PBE0-D3(BJ)//ωB97X-D3(BJ) predicts that the gas-phase dissociation TaClBr3 → TaBr3 + Cl (remark: not checked against measurements; a ground state's spin is unsure) has a bond strength (BDE, 0 K) of 4.48 eV.
B2GP-PLYP-D3(BJ)//ωB97X-D3(BJ) gives the gas-phase dissociation MoO2(OEt) → MoO2 + OEt (remark: not checked against measurements; a structure keeps a stray imaginary mode) a bond strength (BDE, 0 K) of 4.58 eV.
CCSD(T)//ωB97X-D3(BJ) gives the gas-phase dissociation S(OMe)2 → S(OMe) + OCH3 (remark: not checked against measurements) a bond strength (BDE, 0 K) of 2.76 eV.
r2SCAN-D4//ωB97X-D3(BJ) predicts that the removal of one chlorine atom from an isolated ReCl5 molecule to leave ReCl4 (remark: not checked against measurements) has a bond strength (BDE, 0 K) of 2.89 eV.
r2SCAN-D4//ωB97X-D3(BJ) gives the dissociation of gaseous C2F3 into CF2 and CF (parent molecule: trifluorovinyl radical) (remark: not checked against measurements) a bond strength (BDE, 0 K) of 3.17 eV.
B2GP-PLYP-D3(BJ)//ωB97X-D3(BJ) predicts that the removal of one bromine atom from an isolated SbFBr molecule to leave SbF (remark: not checked against measurements) has a bond strength (BDE, 0 K) of 2.77 eV.
CCSD(T)//ωB97X-D3(BJ) predicts that the removal of one oxygen atom from an isolated SO2F2 molecule to leave SOF2 (remark: not checked against measurements) has a bond strength (BDE, 0 K) of 4.17 eV.
r2SCAN-D4//ωB97X-D3(BJ) predicts that the gas-phase dissociation SiMe3(NH2) → SiMe3 + NH2 (remark: not checked against measurements) has a bond strength (BDE, 0 K) of 4.34 eV.
r2SCAN-D4//ωB97X-D3(BJ) predicts that the C + F dissociation channel of the isolated CF molecule (remark: not checked against measurements) has a bond strength (BDE, 0 K) of 5.74 eV.
B2GP-PLYP-D3(BJ)//ωB97X-D3(BJ) gives the gas-phase dissociation AlCl(NH2) → AlCl + NH2 (remark: not checked against measurements) a bond strength (BDE, 0 K) of 2.49 eV.
ωB97M-V//ωB97X-D3(BJ) gives the removal of one fluorine atom from an isolated NiHF molecule to leave NiH (remark: not checked against measurements) a bond strength (BDE, 0 K) of 4.28 eV.
ωB97M-V//ωB97X-D3(BJ) gives the gas-phase dissociation MoO2Cl(NEt2) → MoOCl(NEt2) + O (remark: not checked against measurements; a ground state's spin is unsure) a bond strength (BDE, 0 K) of 6.27 eV.
PBE0-D3(BJ)//ωB97X-D3(BJ) gives the dissociation of gaseous TiCl2(OH)2 into TiCl2(OH) and OH (remark: not checked against measurements) a bond strength (BDE, 0 K) of 4.27 eV.
CCSD(T)//ωB97X-D3(BJ) predicts that the gas-phase dissociation TaF2Cl3 → TaFCl3 + F (remark: not checked against measurements) has a bond strength (BDE, 0 K) of 5.60 eV.
ωB97M-V//ωB97X-D3(BJ) gives the gas-phase dissociation SnCl3(dmae) → SnCl3 + dmae (dmae: 2-dimethylaminoethoxo) (remark: not checked against measurements) a bond strength (BDE, 0 K) of 3.72 eV.
PBE0-D3(BJ)//ωB97X-D3(BJ) predicts that the gas-phase dissociation GaH2(NEtMe) → GaH(NEtMe) + H (remark: not checked against measurements) has a bond strength (BDE, 0 K) of 3.32 eV.
PBE0-D3(BJ)//ωB97X-D3(BJ) gives the removal of one hydrogen atom from an isolated SnH2(CO) molecule to leave SnH(CO) (remark: not checked against measurements) a bond strength (BDE, 0 K) of 2.38 eV.
ωB97M-V//ωB97X-D3(BJ) gives the removal of one oxygen atom from an isolated MoOF2 molecule to leave MoF2 (remark: not checked against measurements) a bond strength (BDE, 0 K) of 6.64 eV.
CCSD(T)//ωB97X-D3(BJ) predicts that the removal of one hydrogen atom from an isolated LaH2(NH2) molecule to leave LaH(NH2) (remark: not checked against measurements) has a bond strength (BDE, 0 K) of 2.93 eV.
ωB97M-V//ωB97X-D3(BJ) predicts that the gas-phase dissociation SnH3(NHMe) → SnH3 + NHMe (remark: not checked against measurements) has a bond strength (BDE, 0 K) of 2.78 eV.
ωB97M-V//ωB97X-D3(BJ) gives the removal of one chlorine atom from an isolated MoO2Cl2(OH2) molecule to leave MoO2Cl(OH2) (remark: not checked against measurements) a bond strength (BDE, 0 K) of 3.42 eV.
ωB97M-V//ωB97X-D3(BJ) gives the gas-phase dissociation Ta(O)Me3 → TaMe3 + O (remark: not checked against measurements; a ground state's spin is unsure; spin-contaminated) a bond strength (BDE, 0 K) of 8.54 eV.
ωB97M-V//ωB97X-D3(BJ) gives the gas-phase dissociation HfCpF2 → HfF2 + Cp (remark: not checked against measurements; the spin-orbit correction may lower a closed shell slightly too much) a bond strength (BDE, 0 K) of 4.25 eV.
ωB97M-V//ωB97X-D3(BJ) predicts that the removal of one hydrogen atom from an isolated CF3SO3H molecule to leave CF3SO3 (parent molecule: trifluoromethanesulfonic acid) (remark: not checked against measurements) has a bond strength (BDE, 0 K) of 4.70 eV.
CCSD(T)//ωB97X-D3(BJ) predicts that the gas-phase dissociation TiCl(OEt) → TiCl + OEt (remark: not checked against measurements; a structure keeps a stray imaginary mode) has a bond strength (BDE, 0 K) of 5.12 eV.
ωB97M-V//ωB97X-D3(BJ) gives the gas-phase dissociation GeMe2I2 → GeMeI2 + CH3 (remark: not checked against measurements) a bond strength (BDE, 0 K) of 3.19 eV.
CCSD(T)//ωB97X-D3(BJ) predicts that the separation of gas-phase Te(NH2) into neutral Te and NH2 fragments (remark: not checked against measurements) has a bond strength (BDE, 0 K) of 2.17 eV.
B2GP-PLYP-D3(BJ)//ωB97X-D3(BJ) gives the gas-phase dissociation nBuNH2 → NH2CH2CH2 + C2H5 (parent molecule: butylamine) (remark: not checked against measurements) a bond strength (BDE, 0 K) of 3.62 eV.
ωB97M-V//ωB97X-D3(BJ) gives the gas-phase dissociation CF3CH2I → CF3 + CH2I (parent molecule: 1,1,1-trifluoro-2-iodoethane) (remark: not checked against measurements) a bond strength (BDE, 0 K) of 4.18 eV.
r2SCAN-D4//ωB97X-D3(BJ) gives the gas-phase dissociation Hf(NMe2)(OEt) → Hf(OEt) + NMe2 (remark: not checked against measurements) a bond strength (BDE, 0 K) of 3.59 eV.
CCSD(T)//ωB97X-D3(BJ) gives the gas-phase dissociation BOF → BF + O (remark: not checked against measurements) a bond strength (BDE, 0 K) of 7.28 eV.
ωB97M-V//ωB97X-D3(BJ) gives the gas-phase dissociation Ti(OMe)3(SMe) → Ti(OMe)2(SMe) + OCH3 (remark: not checked against measurements) a bond strength (BDE, 0 K) of 3.90 eV.